Computed values

the reaction HCOOH* → COOH* + H* on Rh(111) precovered with 6.0 Cl per nm² (1.01 nm² cell) was studied in r2SCAN+rVV10//rev-vdW-DF2 (remark: the same calculation in rev-vdW-DF2 missed its lab check on clean surfaces' barriers; any barrier to entering the layer is left out; the slab's lower magnetic state isn't used), where its apparent activation energy relative to the gas-phase reactant equals -0.41 eV.
Within transition-state theory on HSE06-D3(BJ)//r2SCAN+rVV10 with a ωB97M-V cluster correction, the etch step (*Si)Si(OH)3 + H2O(g) + H2O(g) → *SiH + H2O(g) + Si(OH)4(g) (H2O breaking the last Si-Si back bond, with a second H2O as the proton's relay; once the site has reacted with 2 H2O) on (2×1) Si0.5Ge0.5(100) with one hydrogen atom chemisorbed on each atom of the surface dimers (starting coordination of the Si site: 3 O at 1.63, 1.64, 1.65 Å + 1 Si at 2.36 Å, scissile bond 2.36 Å, A_cell = 1.22 nm²) (remark: r2SCAN+rVV10 missed its lab check on barriers; one random arrangement of the alloy) is found to have a log₁₀ of the surface reaction rate constant k (s⁻¹) from the adsorbed state at 25 °C of -3.8, a log₁₀ of the surface reaction rate constant k (s⁻¹) from the adsorbed state at 250 °C of 3.1 and a log₁₀ of the surface reaction rate constant k (s⁻¹) from the adsorbed state at 600 °C of 6.7.
Within HISS, a fluorine-on-carbon substitution in 4H-silicon carbide (at the k site of C, total magnetic moment 0 μ_B for q = +1 and 1 μ_B for q = 0) (remark: from an extrapolated curve; such barriers missed their lab check, and real ones can be far lower) is found to have a classical barrier for electron capture at charge state +1 (configuration-coordinate diagram) of 0.02 eV, a Marcus barrier height for electron trapping at the defect with charge +1 of 0.03 eV and a Marcus barrier height for hole trapping at the defect with charge 0 of 2.21 eV.
Within r2SCAN ΔSCF on r2SCAN+rVV10 geometries, a C atom (bonded to 2 H, C and S) of intact adsorbed EtSH on bare RuAl(110) (coverage 1.00 per nm²) (remark: not checked against measurements; at best metastable, as a reacted form is lower) is found to have a core-level C 1s binding-energy shift (relative to C bonded to 2 H, C and S in gaseous EtSH, after adding the adsorbate-free surface's work function) of -1.71 eV, an initial-state part of the C 1s shift (relative to C bonded to 2 H, C and S in gaseous EtSH, after adding the adsorbate-free surface's work function) of 1.12 eV and a final-state (screening) part of the C 1s shift (relative to C bonded to 2 H, C and S in gaseous EtSH, after adding the adsorbate-free surface's work function) of -2.83 eV.
the elementary step OSiO* + * → SiO* + O* on Ir(111) was studied in harmonic transition-state theory on rev-vdW-DF2 (remark: this method missed its lab check on barriers), where its log10(k1/s⁻¹), forward step, T = 200 °C equals 3.5, its log10(k1/s⁻¹), forward step, T = 300 °C equals 5.3, its log10(k1/s⁻¹), forward step, T = 400 °C equals 6.5 and its log10 of the reverse rate coefficient in s⁻¹ per surface site at 300 °C, for unit coverages of the reacting species equals 6.4.
Mg2Rh5GeB2 (P4/mbm) (r2SCAN lattice parameters and atomic positions) was studied in r2SCAN with spin–orbit coupling + Boltzmann transport with a constant mean free path (remark: not checked against measurements), where its transverse Lorentz-force magnetoresistance Δρ/ρ (mean over three axes, B × MFP = 100 T nm) equals 6.3 %, its transverse Lorentz-force magnetoresistance Δρ/ρ (mean over three axes, B × MFP = 1000 T nm) equals 130 %, its longitudinal orbital magnetoresistance Δρ/ρ at Bℓ = 100 T nm, averaged over three axes equals 2.0 % and its longitudinal orbital magnetoresistance Δρ/ρ at Bℓ = 1000 T nm, averaged over three axes equals 29 %.
A phosphorus-on-aluminum substitution in α-aluminium oxide (R-3c) (charge -3, spin 1/2, about C1 symmetry, nucleus: O with 3 Al at 1.78 to 1.92 Å and 1 P at 1.94 Å, 1.94 Å from the atom with the most spin) was studied in HSE (remark: this charge is never the stable one), where its Np↑ − Np↓ in the atom's PAW sphere equals 0.032 electrons.
Within LAK on r2SCAN geometries, an O atom (bonded to 1 Ga and 2 Zn; to 1 Ga and 3 Zn without the defect; 2.41 Å from the defect) at interstitial H (charge +1; as a hydroxyl; nearest metals Zn at 2.3 Å, Ga at 2.5 Å, In at 2.7 Å, Zn at 2.8 Å and Ga at 3.0 Å) in amorphous mixed oxide of indium, gallium and zinc in the atomic proportions 1:2:1 (remark: such values missed their lab check; a learned potential made the glass; includes a lasting rearrangement of the glass) is found to have a C_Q(¹⁷O) of 4.29 MHz.
The reaction O-H* + SiH3(NSi2H6) → O-SiH3* + disilazane (first ligand exchange) on OH-covered a-SiO2 with 4.1 OH nm⁻² (surface supercell of 1.45 nm²) was studied in rev-vdW-DF2//r2SCAN+rVV10 (remark: not checked against measurements; one patch of a glass that a learned potential made), where its binding energy before reaction (negative if bound) equals -0.65 eV, its reaction energy after desorption of the gaseous product, relative to the separated reactants equals -0.45 eV, its reaction energy for the lowest-energy site found, between separated reactants and separated products equals -0.57 eV, its reaction energy from separated reactants to adsorbed products, before desorption equals -0.95 eV and its desorption energy of the gaseous product equals 0.49 eV.
Within PBEsol ΔSCF on r2SCAN geometries, a pair made of interstitial hydrogen and interstitial hydrogen in 2H-molybdenum(IV) sulfide (P63/mmc) (2H polytype, at the measured lattice, charge 0, atom: Mo with 6 S at 2.38 to 2.41 Å, 4.7 Å from the defect) (remark: such values missed their lab check, which had only other elements) is found to have a change in molybdenum 3d binding energy from its perfect-crystal value of -0.03 eV.
the reaction RhCp(CO)2* + H* → Rh(CO)2* + CpH* on Al/Rh-terminated RhAl(110) was studied in RPBE//rev-vdW-DF2 (remark: this method puts whole depositions too far uphill), where its reaction energy with each species adsorbed separately equals -0.27 eV.
gaseous ZnMe2(NMe3) (name: dimethyl(trimethylamine)zinc) was studied in ωB97M-V//ωB97X-D3(BJ), where its ΔE_relax (cation, neutral geometry → cation geometry) equals -1.00 eV.
Within r2SCAN+rVV10, a single Sc atom on unsupported monolayer hexagonal BN with a six-atom ring hole passivated by 6 H, one per rim atom (remark: not checked against measurements) is found to have a penetration barrier through the sheet from the landing site of 0.55 eV.
Within CCSD(T)//PBE0-D3(BJ), the gas-phase reaction InMe2I → InMe2 + I (remark: not checked against measurements) is found to have a bond dissociation enthalpy (BDE) at 298 K of 308.5 kJ mol⁻¹.
Within r²SCAN, TiN (Fm-3m) (in tension along [111], other stresses relaxed) is found to have an energy relative to the unstrained structure at 15% tensile strain of 272.0 meV/atom.
Within ωB97M-V//ωB97X-D3(BJ), anion dissociation (PbOF2⁻ → PbF2 + O⁻, gas phase) (remark: not checked against measurements) is found to have a 0 K dissociation energy of 3.13 eV.
Within LAK on r2SCAN geometries, an O atom (bonded to 2 In, 1 Ga and 1 Zn; 3.31 Å from the defect) at an O vacancy (charge 0; the missing O was bonded to 1 In and 2 Ga; nearest metals Ga at 1.7 Å, In at 2.0 Å, Ga at 2.1 Å, Ga at 3.0 Å and Zn at 3.3 Å) in amorphous InGaZnO4 (cooled at 270 K/ps) (remark: such values missed their lab check; a learned potential made the glass) is found to have a C_Q(¹⁷O) of -2.39 MHz.
Within HSE06 ΔSCF on r2SCAN geometries, a pair made of interstitial hydrogen and an indium-on-hafnium substitution in baddeleyite-type hafnium dioxide (charge 0, atom: O with 2 Hf at 2.01 to 2.03 Å and 1 In at 2.23 Å, 2.2 Å from the defect) (remark: such values missed their lab check) is found to have an O 1s binding energy shift with respect to the corresponding site in the pristine bulk of -0.35 eV and an O 1s core-level shift with respect to the site-averaged pristine bulk value of -0.61 eV.
Within r2SCAN+rVV10, HfCl4/Cu(111), clean surface (coverage 1.14 × 10¹⁴ cm⁻², molecular state) (remark: this method missed its lab check) is found to have an E_slab+ads − E_slab − E_ads,free of -1.23 eV.
the reaction Ru(C6H6)(chd)* → Ru(cyclo[CH2CHCHCHCHCH])(C6H6)* + H* on Ru(0001) precovered with 3.8 NH per nm² (1.59 nm² cell, chd: 1,3-cyclohexadiene) was studied in harmonic transition-state theory on optB88-vdW//rev-vdW-DF2 (remark: the same calculation in rev-vdW-DF2 missed its lab check on clean surfaces' barriers; may be too fast, as any rise to the separated fragments isn't counted), where its log10(k1/s⁻¹), forward step, T = 200 °C equals 2.7, its log10(k1/s⁻¹), forward step, T = 300 °C equals 4.4 and its log10(k1/s⁻¹), forward step, T = 400 °C equals 5.6.
Within r2SCAN+rVV10, V,N-codoped t-HfO2 (P42/nmc) with 6.25% V on the cation sublattice and 3.12% N on the anion sublattice (unstressed, disorder represented by a single Hf30V2O62N2 quasirandom cell) is found to have a mean qB(V) of 2.22 e, a mean qB(Hf) of 2.73 e, a mean qB(O) of -1.35 e and a mean qB(N) of -1.35 e.
the gas-phase ion-pair formation e⁻ + InMeF2 → InF2⁻ + CH3⁺ + e⁻ was studied in ωB97M-V//ωB97X-D3(BJ) (remark: not checked against measurements), where its thermochemical threshold at 0 K equals 9.32 eV.
the gas-phase dissociative ionization e⁻ + GeMe(OH) → GeMe + OH⁺ + 2 e⁻ was studied in ωB97M-V//ωB97X-D3(BJ) (remark: not checked against measurements), where its thermochemical threshold at 0 K equals 17.35 eV.
the Zn-O bond-breaking step in the etching of In, Ga, Zn or Sn oxide (e.g. IGZO or ITO, modeled by the Zn(OH)(H2O)2-OSn(OH)3 cluster) by aqueous HF2⁻ (3 extra explicit H2O, [etchant] = 1 M, incoming ligand coordinates to the metal first) was studied in r2SCAN-D4/SMD//B3LYP-D4 (remark: this method missed its lab check; includes the metal's uptake of water; the metal may hold too few waters; forms with a further bridge, which can be much lower, were left out), where its Gibbs free energy of the product complex relative to the separated reactants at 25 °C equals -104.8 kJ mol⁻¹.